First-principles data

At the r2SCAN+rVV10 level, Al₆GeTcSi₁₆O₄₂(O₂)₃ (P1, triclinic) (remark: the magnetic order is undecided) shows a magnetization M of 0.0 Bohr magnetons per atom.
According to r2SCAN+rVV10, NaCaMgZrCo3Si3 (P4mm) has a magnetization M of 0.0 Bohr magnetons per atom.
According to r2SCAN+D4, Sc₂RhTe₆ (P3̄1m, trigonal) has a magnetization M of 0.0 Bohr magnetons per atom.
At the r2SCAN+U level, Ba₃Fe₂TiO₈ (P4/mmm, tetragonal) shows a magnetization M of 0.0 Bohr magnetons per atom.
According to r2SCAN+rVV10, Ac₃SnC (Pm3̄m, cubic) has a magnetization M of 0.0 Bohr magnetons per atom.
At the HSE06 hybrid DFT level, ZrGe₇O₁₆ (I4̄, tetragonal) shows a magnetization M of 0.0 Bohr magnetons per atom.
At the r2SCAN meta-GGA level, V4Au2C3 (R-3m) shows a magnetization M of 0.0 Bohr magnetons per atom.
According to r2SCAN meta-GGA, SrPu₂O₄ (Pnma, orthorhombic) has a magnetization M of 0.0 Bohr magnetons per atom.
According to r2SCAN meta-GGA, β-triboron silicide has a magnetization M of 0.0 Bohr magnetons per atom.
At the HSE06+D3 level, RbW2O4F5 (C2/m) shows a magnetization M of 0.0 Bohr magnetons per atom.
At the r2SCAN+rVV10 level, EuW₁₈S₃₅ (P3m1, trigonal) shows a magnetization M of 0.0 Bohr magnetons per atom.
At the HSE06 hybrid DFT level, Sn11SiO24 (Cmmm) shows a magnetization M of 0.0 Bohr magnetons per atom.